Computed values

| compound | space group | functional | result |
|---|---|---|---|
| Bi6 Co1 O16 S2 | C2, monoclinic | r²SCAN+U and HSE06 | C44 28.5 GPa; C55 35.7 GPa; C66 19.2 GPa; C15 3.0 GPa; C25 -2.7 GPa; C35 -1.8 GPa |
| magnesium hexafluoroantimonate | C2, monoclinic | r²SCAN+rVV10 and r²SCAN | C11 60.1 GPa; C12 12.9 GPa; C13 13.4 GPa; C22 59.8 GPa; C23 11.3 GPa; C33 56.2 GPa |
| Cd1 S1 Se1 Zn1 | P3m1, trigonal | r2SCAN | C11 90.8 GPa; C12 48.7 GPa; C13 41.9 GPa; C33 114 GPa; C44 17.6 GPa; C14 -1.1 GPa |
| monoclinic copper germanium sulphide | - | r2SCAN | C44 30.6 GPa; C55 31.4 GPa; C66 42.4 GPa; C15 13.4 GPa; C25 -13.4 GPa; C35 0.8 GPa |
| Ga1 O6 Sc3 | Cmc2₁, orthorhombic | r2SCAN | C11 347 GPa; C12 79.9 GPa; C13 98.4 GPa; C22 293 GPa; C23 91.7 GPa; C33 400 GPa |
| ZnCo3F8 | C222 | r²SCAN+U and HSE06 | C11 77.4 GPa; C12 38.4 GPa; C13 50.1 GPa; C22 79.5 GPa; C23 42.1 GPa; C33 129 GPa |
| Li1 O5 Te1 V1 | P2₁2₁2₁, orthorhombic | r2SCAN | C44 31.5 GPa; C55 41.4 GPa; C66 30.1 GPa |
| I4 Tl2 Zn1 | P2₁, monoclinic | r²SCAN+rVV10 and r²SCAN | C44 7.2 GPa; C55 9.4 GPa; C66 4.8 GPa; C15 -5.2 GPa; C25 0.2 GPa; C35 6.3 GPa |